First-principles data

* diamond cubic Si (Fd-3m), B on Si's site next to Pt on Si's site, charge 0, spin 1/2, about C3v symmetry, nucleus: Si with 4 Si at 2.36 to 2.37 Å, 5.77 Å from the atom with the most spin, mean of 3 alike: hybrid DFT (HSE06) (remark: the isotropic part lacks core polarization) eigenvalue of A(²⁹Si) closest to zero -4.18 MHz, median-magnitude eigenvalue of A(²⁹Si) -4.37 MHz, silicon-29 hyperfine interaction along the principal axis of strongest coupling -8.53 MHz
* 4H-silicon carbide (P6_3mc, no. 186), C vacancy neighboring a P atom occupying a C lattice site, 4H polytype, charge 0, spin 1/2, on the hexagonal site of C and the quasi-cubic site of C, about Cs symmetry, nucleus: Si with 4 C at 1.88 to 1.89 Å, 3.11 Å from the atom with the most spin, mean of 2 alike: hybrid DFT (HSE06) (remark: this charge is never the stable one; the isotropic part lacks core polarization) eigenvalue of A(²⁹Si) closest to zero -8.92 MHz, median-magnitude eigenvalue of A(²⁹Si) -8.99 MHz, silicon-29 hyperfine interaction along the principal axis of strongest coupling -11.2 MHz
* β-Si3N4 (P63/m), Ti on Si's site next to interstitial H, charge -2, spin 1/2, about Cs symmetry, nucleus: Si with 4 N at 1.63 to 1.76 Å, 3.02 Å from the atom with the most spin, mean of 2 alike: hybrid DFT (HSE06) (remark: the isotropic part lacks core polarization) eigenvalue of A(²⁹Si) closest to zero -0.34 MHz, median-magnitude eigenvalue of A(²⁹Si) -1.87 MHz, silicon-29 hyperfine interaction along the principal axis of strongest coupling -2.75 MHz
* α-quartz SiO2 (P3221), C on O's site, charge -1, spin 1/2, about C1 symmetry, nucleus: Si with 3 O at 1.64 to 1.65 Å and 1 C at 1.74 Å, 1.74 Å from the atom with the most spin: hybrid DFT (HSE06) (remark: the isotropic part lacks core polarization) eigenvalue of A(²⁹Si) closest to zero 40.8 MHz, median-magnitude eigenvalue of A(²⁹Si) 50.7 MHz, silicon-29 hyperfine interaction along the principal axis of strongest coupling 53.0 MHz